First-principles data

At the HSE06 level, a Ge dopant on a Sb site (site 2 of 4) in orthorhombic In<sub>4</sub>AlAsSb<sub>4</sub> (Imm2) (1 out of 12) shows a ΔE<sub>sub</sub> of 1.14 eV. According to PBEsol, tetragonal Au<sub>2</sub>In<sub>2</sub>BiSb (P-4m2) has a DOS within ~0.4 eV of E<sub>F</sub> of 0.387 states/eV per atom. In experiments on ZrS2 (phase not stated), the band gap is 1.7 eV (bulk). At the SCAN0 level, monoclinic ZrS<sub>2</sub> (zirconium disulfide) (C2/m) shows a calculated largest gap near E<sub>F</sub> of 2.714 eV and a calculated energy of the lowest unoccupied state relative to the highest occupied state of 2.714 eV. At the HSE06 level, triclinic NaInP (P-1) shows an average volume per atom of 25.2 Å^3/atom.